C on Si's site with added F near the interface of nitrided SiO2 on the polar faces of 4H-SiC, nitrided SiO2/4H-SiC interface 1 (Si face, (0001)), 5.8 Å into the 4H-SiC; r²SCAN (remark: one site in one model; shallow levels aren't counted); equilibrium defect charge at E_F − E_V = 0, referenced to the 4H-SiC valence band 1 e; q at E_F = E_CBM (4H-SiC) -1 e